Crystal	Symmetry	Case	Method	Result
tetragonal Co2 Si2 Th1 (100)	I4/mmm	8.0-Å-thick slab	rVV10	density of electronic states g(E) within roughly 0.2 eV on either side of the Fermi level 0.568 states/eV per atom; maximum atom-resolved spin moment 0.000 Bohr magnetons
cubic Al1 Os2 Ta1	Fm-3m	-	DFT-PBEsol	density of electronic states g(E) within roughly 0.2 eV on either side of the Fermi level 0.056 states/eV per atom